According to MACE-MPA-0 (machine-learned potential), InBAsSb (Pmm2) (1.5 GPa) (remark: doubtful: it relaxed to a cell whose proportions differ from the given one's by over 8%) has a volume per atom of 22.2 Å³ per atom.
According to DFT-PBE, ordered Si₀.₂₅Ge₀.₇₅ (P4̄m2) ((001) plane strained biaxially by -3%, remaining dimensions unchanged) has a calculated minimum direct energy gap of 0.756 eV.
According to PBE+U, Ti₄Cr₂Ag₃O₁₃ (C2/m) has a net spin moment of 0.23 μB per atom.
According to DFT-HSE06, a sheet of BiIn3Se2Te4 (remark: doubtful) has an IP of 5.88 eV.